DFT results

formula	symmetry	theory	remark	ΔH_mix relative to CuGePS (R3m) and AgGePS (R3m) [meV atom⁻¹]
AgCu₃Ge₄P₄S₄	R3m	hybrid DFT (HSE06)	doubtful: it includes the strain energy of another functional's geometry	13.37